We ran HSE on a near-interface Ge dangling-bond defect backed by one Ge and two Si at SiO$_2$ on relaxed Si$_{0.75}$Ge$_{0.25}$(001) (within Si$_{0.75}$Ge$_{0.25}$, 0.9 Å from interface no. 1) (remark: one site in one model; one charge is only metastable; this method failed its lab check on Si and SiC) and found that its E(+1/0) − E$_V$, with E$_V$ of Si$_{0.75}$Ge$_{0.25}$ is -0.27 eV.
When interstitial H near the interface of HfO2/SiO2 on Si0.75Ge0.25(001) strained to Si (6.6 Å into the Si0.75Ge0.25 from interface 4, the lower (001) face of Si0.75Ge0.25 against SiO2, bonded to 2 Si at charge +1, bonded to 1 Si at charge -1) is calculated with TASK (remark: one site in one model; the same calculation in HSE06 missed its lab check), the E(+1/-1) − E$_V$, with E$_V$ of Si$_{0.75}$Ge$_{0.25}$ is 0.38 eV.
When V_Si near the interface of Si$_{0.75}$Ge$_{0.25}$ grown pseudomorphically on Si(001) (3.4 Å from interface 1 into the Si, bonded to 4 Si atoms) is calculated with HISS (remark: one site in one model; one charge is only metastable; the same calculation in HSE06 missed its lab check), the E(+2/+1) − E$_V$, with E$_V$ of Si$_{0.75}$Ge$_{0.25}$ is -0.09 eV.